{"formula": "Hf3TiP4", "sg": "P3m1", "xc": "r2SCAN meta-GGA", "enthalpy of formation [eV atom⁻¹]": -1.40}
{"formula": "Pt2Al", "sg": "Cmc21", "xc": "DFT (PBEsol)", "Debye temperature from elastic wave velocities [K]": 237.5}
{"formula": "RbF2", "sg": "I4/mmm", "xc": "r2SCAN+SOC", "calculated E_gap [eV]": 0.00}
{"formula": "Zr3TaV4Ge4", "sg": "I4mm", "xc": "HSE06 hybrid DFT", "remark": "without LO-TO splitting", "maximum zone-center phonon frequency (no LO-TO splitting) [cm-1]": 346}
{"formula": "Rh4NiIrAl6", "sg": "I4/mmm", "xc": "DFT-LDA", "DOS within ~0.4 eV of EF [states/eV per atom]": 0.383}
{"formula": "Lu2BiAsO8", "sg": "C2", "xc": "SevenNet-0 (machine-learned potential)", "enthalpy of formation [eV atom⁻¹]": -2.20}
{"formula": "Ag5Cu3", "sg": "P4/mmm", "xc": "HSE06 hybrid DFT", "V/N [A^3/atom]": 15.6}
{"formula": "Co3PtSi8", "sg": "Pm-3m", "xc": "DFT (PBEsol)", "bulk modulus [GPa]": 180}
{"formula": "LuMo5", "sg": "P4/mmm", "xc": "r2SCAN meta-GGA", "lowest optical-branch frequency at the BZ center (negative for an imaginary mode) [cm-1]": 66.61}
{"formula": "Hf3FeRh2", "sg": "P4/mmm", "xc": "r2SCAN meta-GGA", "lowest optical-branch frequency at the BZ center (negative for an imaginary mode) [cm-1]": 64.03}
{"formula": "Lu5Co4Cu", "sg": "P4/mmm", "xc": "r2SCAN meta-GGA", "enthalpy of formation [eV atom⁻¹]": -0.24}
{"formula": "Ba2Se3", "sg": "Cmc21", "xc": "WC", "calculated E_gap [eV]": 1.19}
{"formula": "Pr2Fe3CuB4", "sg": "C222", "xc": "PET-OMat-S (machine-learned potential)", "remark": "without LO-TO splitting", "maximum zone-center phonon frequency (no LO-TO splitting) [cm-1]": 617}
{"formula": "Ag2InBiCl6", "sg": "R3", "case": "on the lattice of Na2InBiCl6", "xc": "r2SCAN meta-GGA", "static dielectric constant κ": 21.7}
{"formula": "GaFeN8", "sg": "P-1", "xc": "TM", "remark": "doubtful: it includes the strain energy of another functional's geometry", "enthalpy of formation [eV atom⁻¹]": 0.51}
{"formula": "Sn3S2Se4", "sg": "P3m1", "xc": "r2SCAN+D3(BJ)", "lowest optical-branch frequency at the BZ center (negative for an imaginary mode) [cm-1]": 19.60}